{"compound": "hydrogen-terminated silicon (110) surface (one H per topmost atom) after uptake of 1.6 HF per square nanometer", "system": "recoil ejection of F from the surface, kick along the outward normal to the F atom, which has 1 F-Si bond to the surface and is outermost, 1.25 nm² cell at 0 K, one trajectory after a recoil of 5.33 eV", "method": "r2SCAN molecular dynamics", "remark": "may be off, as the trajectory didn't conserve energy well", "ejection angle from the surface normal as the F₂(SiH) clears the surface [°]": 32, "lateral center-of-mass kinetic energy of F₂(SiH) upon detachment from the surface [eV]": 0.13, "ro-vibrational KE of F₂(SiH) upon detachment from the surface [eV]": 1.23, "lattice kinetic energy as the departing F₂(SiH) clears the slab [eV]": 0.36, "maximum displacement magnitude among slab atoms when the F₂(SiH) has just cleared the surface [Å]": 1.74}
{"compound": "reconstruction of clean monoclinic HfO₂(001) in which S was then put in place of O at 8.5 per nm²", "system": "recoil ejection of HfS4 from the surface, kick along the outward normal to the group HfS4 as a whole with ligands that it shared with its neighbours, which has 2 Hf-O and 7 S-Hf bonds to the surface and whose Hf lies 1.38 Å below the highest atom, 1.06 nm² cell at 0 K, one trajectory after a recoil of 17.59 eV", "method": "r2SCAN molecular dynamics", "ejection angle from the surface normal as the HfS₂ clears the surface [°]": 24, "lateral center-of-mass kinetic energy of HfS₂ upon detachment from the surface [eV]": 0.19, "ro-vibrational KE of HfS₂ upon detachment from the surface [eV]": 1.31, "lattice kinetic energy as the departing HfS₂ clears the slab [eV]": 3.93, "maximum displacement magnitude among slab atoms when the HfS₂ has just cleared the surface [Å]": 1.27}